trimolybdenum silicide in Pm-3n, Co dopant on a Si site | RPBE (remark: it's magnetic in only some functionals) | local magnetic moment of the Co defect atom, positive when parallel to the cell's total moment: 0.73 Bohr magnetons
scandium trialuminide in Pm-3m, off-center Co on Sc's site | DFT-PBEsol (remark: it's magnetic in only some functionals) | local magnetic moment of the Co defect atom, positive when parallel to the cell's total moment: 0.00 Bohr magnetons
zirconium trialuminide in I4/mmm, Co dopant on an Al site, Al on 4e sites, Al3Zr prototype (D0_23) | RPBE | local magnetic moment of the Co defect atom, positive when parallel to the cell's total moment: 1.40 Bohr magnetons
NbSi2 in P6222, Co on Nb's site | DFT-PBEsol (remark: it's magnetic in only some functionals) | local magnetic moment of the Co defect atom, positive when parallel to the cell's total moment: 0.00 Bohr magnetons